{"compound": "reaction IrCp(CO)2* → Ir(CO)2* + (Cp)* on Ir(111) precovered with 5.6 CO per nm²", "system": "1.61 nm² cell", "method": "optB88-vdW//rev-vdW-DF2", "remark": "the same calculation in rev-vdW-DF2 missed its lab check on clean surfaces' barriers", "TS energy vs. gas-phase reactant [eV]": -1.89, "change in transition-state energy from the clean surface, with both energies relative to the gas [eV]": 1.13}
{"compound": "decomposition of adsorbed Ru(acac)3 to adsorbed Ru(acac)2 and adsorbed acetylacetonate on the ruthenium (10-15) surface precovered with 5.9 aluminum atoms per square nanometer", "system": "1.69 nm² cell, acac: acetylacetonate", "method": "RPBE//rev-vdW-DF2", "remark": "a lower path, on which other bonds change too, may exist", "TS energy vs. gas-phase reactant [eV]": 2.04}
{"compound": "WO2Cl2* → WOCl2* + O* on I-precovered, Si-terminated tetragonal WSi2(112) (5.6 I/nm²)", "system": "1.24 nm² cell", "method": "optB88-vdW//rev-vdW-DF2", "remark": "the same calculation in rev-vdW-DF2 missed its lab check on clean surfaces' barriers; the surface itself rearranges; counts from the reactant's rearranged layer; the top may be too high, as its layer is in a higher form than the reactant's; may include a further rebuilding of the surface", "TS energy vs. gas-phase reactant [eV]": -0.54, "change in transition-state energy from the clean surface, with both energies relative to the gas [eV]": 1.41}
{"compound": "MoOF4* dissociation to MoOF3* + F* on Al/Mo(110) with 14.3 Al atoms/nm²", "system": "1.12 nm² cell", "method": "optB88-vdW//rev-vdW-DF2", "remark": "the same calculation in rev-vdW-DF2 missed its lab check on clean surfaces' barriers", "TS energy vs. gas-phase reactant [eV]": -3.28, "change in transition-state energy from the clean surface, with both energies relative to the gas [eV]": 0.25}